Simulation summary

formula	space group	functional	result
Fe2CoPt	P4/mmm	r²SCAN+SOC	orbital contribution to the Fe magnetic moment with spins oriented along the c axis 0.065 μ_B; orbital contribution to the Co magnetic moment with spins oriented along the c axis 0.065 μ_B; m_orb(Fe) for M ∥ a 0.042 μ_B; m_orb(Co) for M ∥ a 0.059 μ_B
WMn₂B₄	#71	r²SCAN+SOC	orbital magnetic moment of tungsten with spins along the b axis 0.008 μ_B
K₃FeAs₂O₆	#164	r²SCAN+SOC	m_orb(Fe) for M ∥ a 0.020 μ_B; m_L(Fe) with the spin axis along [0.50 1 −0.69] 0.020 μ_B
VFe₅Ni₆	#12	r²SCAN+SOC	m_L(V) with the spin axis along [0.12 0 1] -0.017 μ_B; m_L(V) with the spin axis along [1 0 −0.95] -0.019 μ_B
MoNi₁₂Sb₃	#123	r²SCAN+SOC	orbital contribution to the Mo magnetic moment with spins oriented along the c axis -0.011 μ_B
La2MgMnO6	C2/m	r²SCAN+SOC	m_L(Mn) with the spin axis along [0.17 1 0.05] -0.014 μ_B; m_L(Mn) with the spin axis along [0.87 −0.27 1] -0.013 μ_B
AuVSe₂	#194	r²SCAN+SOC	m_L(V) with the spin axis along [−0.13 0 1] 0.005 μ_B; m_L(Se) with the spin axis along [−0.13 0 1] 0.003 μ_B; m_L(V) with the spin axis along [1 0 0.01] -0.010 μ_B; m_L(Se) with the spin axis along [1 0 0.01] 0.001 μ_B
TiCo₂Ga₅	#139	r²SCAN+SOC	orbital contribution to the Co magnetic moment with spins oriented along the c axis 0.009 μ_B; m_orb(Co) for M ∥ a 0.010 μ_B
Ti₄VCo₅	#123	r²SCAN+SOC	orbital contribution to the V magnetic moment with spins oriented along the c axis 0.005 μ_B
VMn₂CoIr₂Ga₂	#115	r²SCAN+SOC	Co orbital moment for magnetization along [110] 0.024 μ_B
Ni₂RhSn	#12	r²SCAN+SOC	m_L(Rh) with the spin axis along [1 0 0.18] 0.020 μ_B; orbital magnetic moment of rhodium with spins along the b axis 0.011 μ_B
VFeCoRh	I-4m2	r²SCAN+SOC	orbital contribution to the Fe magnetic moment with spins oriented along the c axis 0.054 μ_B; orbital contribution to the Rh magnetic moment with spins oriented along the c axis 0.034 μ_B; m_orb(V) for M ∥ a -0.019 μ_B; m_orb(Fe) for M ∥ a 0.057 μ_B
CrNiIr	#44	r²SCAN+SOC	orbital contribution to the Ir magnetic moment with spins oriented along the c axis 0.009 μ_B; Cr orbital moment for magnetization along [110] 0.023 μ_B; Ni orbital moment for magnetization along [110] 0.000 μ_B; Ir orbital moment for magnetization along [110] 0.013 μ_B
CaMnZnP	#129	r²SCAN+SOC	orbital contribution to the Mn magnetic moment with spins oriented along the c axis 0.012 μ_B; m_orb(Mn) for M ∥ a 0.015 μ_B
Mg₂Co₂Al	#71	r²SCAN+SOC	orbital contribution to the Al magnetic moment with spins oriented along the c axis -0.003 μ_B; orbital magnetic moment of aluminum with spins along the b axis -0.003 μ_B
YCo₄Si	#187	r²SCAN+SOC	orbital contribution to the Y magnetic moment with spins oriented along the c axis -0.021 μ_B; m_orb(Y) for M ∥ a -0.017 μ_B
Li₂MnVF₆	#146	r²SCAN+SOC	orbital contribution to the Mn magnetic moment with spins oriented along the c axis 0.003 μ_B; m_orb(Mn) for M ∥ a 0.003 μ_B
Cr₂CoNi₉	#123	r²SCAN+SOC	orbital contribution to the Cr magnetic moment with spins oriented along the c axis 0.010 μ_B; m_orb(Cr) for M ∥ a 0.011 μ_B
Fe₅Si	#12	r²SCAN+SOC	orbital magnetic moment of silicon with spins along the b axis -0.003 μ_B; Si orbital moment for magnetization along [2 0 −3] -0.002 μ_B
Zr₂FeCu	#123	r²SCAN+SOC	orbital contribution to the Zr magnetic moment with spins oriented along the c axis -0.017 μ_B; m_orb(Zr) for M ∥ a -0.014 μ_B; m_orb(Fe) for M ∥ a 0.035 μ_B
Mn4BiSb3	Pmm2	r²SCAN+SOC	orbital magnetic moment of bismuth with spins along the b axis 0.063 μ_B; m_orb(Bi) for M ∥ a 0.063 μ_B
ScCo₂	#194	r²SCAN+SOC	orbital contribution to the Sc magnetic moment with spins oriented along the c axis -0.016 μ_B; m_orb(Sc) for M ∥ a -0.016 μ_B
Cr2MnGeN	I4/mcm	r²SCAN+SOC	orbital contribution to the Cr magnetic moment with spins oriented along the c axis -0.001 μ_B; orbital contribution to the Mn magnetic moment with spins oriented along the c axis 0.016 μ_B; m_orb(Cr) for M ∥ a -0.009 μ_B; m_orb(Mn) for M ∥ a 0.011 μ_B
Cr₄Ru	#87	r²SCAN+SOC	orbital contribution to the Cr magnetic moment with spins oriented along the c axis -0.003 μ_B; m_orb(Cr) for M ∥ a -0.003 μ_B; m_orb(Ru) for M ∥ a 0.076 μ_B
Co2FeAl	P4/mmm	r²SCAN+SOC	orbital contribution to the Co magnetic moment with spins oriented along the c axis 0.045 μ_B; orbital contribution to the Fe magnetic moment with spins oriented along the c axis 0.048 μ_B; m_orb(Co) for M ∥ a 0.038 μ_B; m_orb(Fe) for M ∥ a 0.045 μ_B
Fe₂Pd₆Sb	#69	r²SCAN+SOC	orbital magnetic moment of iron with spins along the b axis 0.061 μ_B; m_orb(Fe) for M ∥ a 0.048 μ_B
YNiRh₄Ga₂	#123	r²SCAN+SOC	orbital contribution to the Rh magnetic moment with spins oriented along the c axis 0.016 μ_B; m_orb(Rh) for M ∥ a 0.009 μ_B
Zr2Mn3Ru	P63/mmc	r²SCAN+SOC	orbital contribution to the Zr magnetic moment with spins oriented along the c axis -0.002 μ_B; orbital contribution to the Mn magnetic moment with spins oriented along the c axis 0.002 μ_B; m_L(Zr) with the spin axis along [0.07 1 0] 0.000 μ_B; m_L(Mn) with the spin axis along [0.07 1 0] 0.009 μ_B
ScMgHfFe	#99	r²SCAN+SOC	orbital contribution to the Hf magnetic moment with spins oriented along the c axis -0.028 μ_B; m_orb(Hf) for M ∥ a -0.022 μ_B; m_orb(Fe) for M ∥ a 0.028 μ_B
MnNi₃Al₂	#164	r²SCAN+SOC	orbital contribution to the Mn magnetic moment with spins oriented along the c axis 0.017 μ_B; m_orb(Mn) for M ∥ a 0.015 μ_B
V₂MnFe	#123	r²SCAN+SOC	orbital contribution to the Mn magnetic moment with spins oriented along the c axis 0.011 μ_B; orbital contribution to the Fe magnetic moment with spins oriented along the c axis 0.044 μ_B; m_orb(Mn) for M ∥ a 0.010 μ_B; m_orb(Fe) for M ∥ a 0.044 μ_B
MnPt₂Sn₄	#166	r²SCAN+SOC	orbital contribution to the Mn magnetic moment with spins oriented along the c axis 0.014 μ_B; m_orb(Mn) for M ∥ a 0.036 μ_B